orthorhombic Mg5Rh2 (space group Ibam, #72) by r2SCAN => PDOS(EF) of rhodium 4d orbitals per eV per atom of Rh 0.37
tetragonal Rb3CrF7 (space group P4/mbm, #127) by r2SCAN+U => mean Rb Bader volume 25.3 Å^3, mean Cr Bader volume 6.3 Å^3, mean F Bader volume 15.3 Å^3
triclinic C15H6F3NO6S (space group P-1, #2) by r2SCAN+rVV10 => V/N 10.8 A^3/atom
orthorhombic As2SO6 (space group P21212, #18) by r2SCAN+rVV10 => a-axis electron effective mass 1.6 m_0, c-axis electron effective mass 1.7 m_0, electron mass parallel to the b-axis 2.4 m_0
chalcopyrite ZnSiP2 (space group I-42d, #122) by r2SCAN shifted to the HSE06 gap => calculated offset of the absorption onset above the band gap 0.93 eV, direct-transition absorption onset at α = 10 × 10⁴ cm⁻¹ 3.46 eV, absorption coefficient at 589 nm from direct transitions 0.00 per μm, theoretical maximum power conversion efficiency of a 0.5 μm thick solar cell from direct absorption 3.6 %
Li2PbRh2O6 (space group C2/m) by HSE06 => calculated electronic band gap 2.23 eV
GaWMoO6 (space group Pc) by r2SCAN+U => second-order elastic constant C44 120 GPa, second-order elastic constant C55 119 GPa, second-order elastic constant C66 203 GPa, second-order elastic constant C15 -7.0 GPa, second-order elastic constant C25 2.0 GPa, second-order elastic constant C35 -3.5 GPa
cubic MoSeBr (space group F-43m, #216) by r2SCAN => calculated electronic band gap 1.02 eV
Sc6PS5 (space group C2/m) by r2SCAN => wavelength at the reflectance minimum 460 nm, R at the reflectance dip 5 %
monoclinic FeRh3Ir4 (space group C2/m, #12) by r2SCAN => first-neighbor distance r(Fe–Ir) 2.65 Å, first-neighbor distance r(Rh–Ir) 2.67 Å
La6Mg5Sb (space group Cmmm) by r2SCAN => unscreened intraband plasma energy 2.04 eV, minimum unscreened plasma energy over polarizations 1.83 eV, lowest volume plasmon energy Ep 11.06 eV, −ε1/ε2 at 633 nm 0.39, solar-weighted absorptance of an optically thick sample 41 %, visible light transmission (VLT) through a 10 nm film 29 %
orthorhombic MgZr6Bi (space group Amm2, #38) by r2SCAN => magnitude of e²qQ/h at the Bi site 103 MHz, max. NQR freq. (Bi) 17.0 MHz
trigonal Pt2HfO6 (space group P-31m, #162) by r2SCAN => band-gap shift per unit pressure 8.2 meV/GPa, calculated volume deformation potential of the band gap aV -1.79 eV, calculated volume deformation potential of the minimum direct band gap -1.72 eV, B 218 GPa
monoclinic Mg6In5Ga (space group C2/m, #12) by r2SCAN => wavelength at the reflectance minimum 610 nm, R at the reflectance dip 63 %
orthorhombic LaRh2Sn (space group Pmmn, #59) by r2SCAN => reflectance at 450 nm 49 %, reflectance at 550 nm 51 %, reflectance at 633 nm 56 %, reflectance at 650 nm 57 %
orthorhombic La4BiNS2 (space group Cmcm, #63) by r2SCAN+rVV10 => magnitude of e²qQ/h at the N site 0.415 MHz, max. NQR freq. (N) 0.347 MHz, principal EFG component Vzz at the S site -0.92 ×10²¹ V/m², asymmetry parameter η of the S EFG tensor 0.74, magnitude of e²qQ/h at the S site 1.54 MHz, max. NQR freq. (S) 0.835 MHz